Simulation summary

F2H4MgN2Zn [P21]
functional: HSE06
average volume per atom: 12.2 Å3/atom

ClFGa3La4Si3 [R3m]
functional: r²SCAN+rVV10
average volume per atom: 22.6 Å3/atom

BaB2C5 [Amm2]
functional: r²SCAN+rVV10
average volume per atom: 13.3 Å3/atom

CaNd3O12Ru4 [Pm]
functional: r²SCAN
average volume per atom: 12.0 Å3/atom

Ba2Ru3Ga8 [Cmmm]
functional: r²SCAN
average volume per atom: 21.6 Å3/atom

Cu6NaO18Rh9 [C2/m]
functional: r²SCAN
average volume per atom: 12.1 Å3/atom

Cu5Sn2 [R-3m]
functional: r²SCAN
average volume per atom: 15.4 Å3/atom

PbMg3Ti4O12 [R-3]
functional: r²SCAN
average volume per atom: 11.9 Å3/atom